Within r²SCAN, c-BN:Si (F-43m) with Si_N on 3.12% of N sites, 2.7×10²¹ cm⁻³ (neutral impurities periodically arranged on sites of 3m symmetry, undoped crystal's r2SCAN cell dimensions, no spin-orbit interaction) (remark: not checked against measurements; another form is close in energy, and other methods may prefer it) is found to have a computed mean energy of the lowest minority-spin Si p level in the gap (above the valence band edge) of 1.88 eV, a computed bottom of the lowest minority-spin Si p level in the gap (above the valence band edge) of 1.65 eV, a computed top of the lowest minority-spin Si p level in the gap (above the valence band edge) of 2.13 eV, a filling of the lowest minority-spin Si p level in the gap of 100 % and a share on Si of the lowest minority-spin Si p level in the gap of 27 %.